Simulation summary

Calculations on the recoil ejection of Cl from the surface of slab of Si(100)-(2×1) with each dimer atom capped by one H and HCl subsequently added at an areal density of 1.7 nm⁻² (Cl knocked outward at 0° to the surface normal, no atom higher, 1 Cl-Si bond to the substrate, 1.18 nm² supercell at 0 K) with r2SCAN molecular dynamics (remark: this method missed its lab check on differences between elements' cohesive energies; from the kinematics of one elastic head-on hit from behind, so not a sputtering threshold) yield a He ion energy required to give the threshold recoil in a head-on elastic collision of 13.2 eV, a Ne ion energy required to give the threshold recoil in a head-on elastic collision of 5.22 eV, an Ar ion energy required to give the threshold recoil in a head-on elastic collision of 4.84 eV, a Kr ion energy required to give the threshold recoil in a head-on elastic collision of 5.78 eV, a Xe ion energy required to give the threshold recoil in a head-on elastic collision of 7.21 eV and an electron beam energy at the knock-on threshold of 72.8 keV.

Calculations on the recoil ejection of O from the surface of α-cristobalite SiO2(101) with 4.9 F per nm² (kick 25° from the outward normal at a random open azimuth to the O atom, which has 2 O-Si bonds to the surface and lies 1.42 Å below the highest atom, 1.63 nm² cell at 0 K) with r2SCAN molecular dynamics (remark: not checked against measurements; from the kinematics of one elastic head-on hit from behind, so not a sputtering threshold) yield a He ion energy required to give the threshold recoil in a head-on elastic collision of 21.1 eV, a Ne ion energy required to give the threshold recoil in a head-on elastic collision of 13.7 eV, an Ar ion energy required to give the threshold recoil in a head-on elastic collision of 16.5 eV, a Kr ion energy required to give the threshold recoil in a head-on elastic collision of 25.1 eV, a Xe ion energy required to give the threshold recoil in a head-on elastic collision of 34.9 eV and an electron beam energy at the knock-on threshold of 90.5 keV.